Calculated properties

crystal & symmetry & case & method & remark & result \\
\hline
ZnPd₂Pt₅ & Pbam & manganese-for-platinum substitution (site 3 of 3), dopant: Mn, 10% & HSE06 hybrid DFT & doubtful: the cells may be in different spin or electronic states, so their differences needn't come from the stated change & electronic density of states near the Fermi level (within about 0.4 eV) 0.544 states/eV per atom \\
ZnSc₂ & Pnma & - & PET-OMAD-S (machine-learned potential) & - & formation energy per atom -0.27 eV/atom \\
ilmenite-type TiNiO₃ & - & - & rVV10+U & not the ground state & calculated largest spacing between adjacent energy levels near the Fermi level 3.117 eV; calculated gap between the highest occupied and lowest unoccupied levels 3.117 eV \\
Fe₄ZrSiGe & Cmmm & - & HISS & - & calculated bandgap 0.00 eV \\
ordered SnS₁.₂₅Se₀.₂₅Te₀.₅ & Pm & - & rVV10 & - & electronic density of states near the Fermi level (within about 0.4 eV) 0.315 states/eV per atom \\
ordered Rb₀.₅K₀.₂₅Na₀.₂₅PbSb & Cm & - & DFT-LDA & doubtful: it includes the strain energy of another functional's geometry & ΔE_mix vs. P3m1 RbKPb₂Sb₂ and P3m1 RbNaPb₂Sb₂ 2.794 meV atom⁻¹ \\
Hf₅N₄ & I4/m & - & r2SCAN meta-GGA & - & lattice parameter a 7.110 angstrom; lattice constant c 4.574 angstrom; density 13.62 g/cm³; average nearest-neighbour interatomic distance 2.204 angstrom; minimum nearest-neighbour distance 2.196 angstrom \\
Mg4Pt3 & R-3m & (0001) surface, 7.1 Å film & DFT (PBEsol) & - & calculated bandgap 0.00 eV \\
In₆CuSb₂ & P6̄2m & (101̄0)-oriented surface, 13.6 Å thick film & r2SCAN meta-GGA & - & vacuum work function 4.12 eV \\
BiHfMg & P4/nmm & (100)-oriented surface, 8.7 Å thick film & vdW-DF3-opt1 & - & vacuum work function 4.12 eV \\
SnIn₉Mg₂ & P4/mmm & - & r2SCAN meta-GGA & - & electronic density of states near the Fermi level (within about 0.4 eV) 0.410 states/eV per atom \\
Ag₂GeS₂Se & Cmc2₁ & (100)-oriented surface, 5.9 Å thick film & HSE12s & - & calculated Eg (direct) 2.635 eV \\